Q: What does r2SCAN meta-GGA give for a CoSi/Si(111) stack, with Pt segregation?
A: The interfacial energy is 0.99 J/m^2.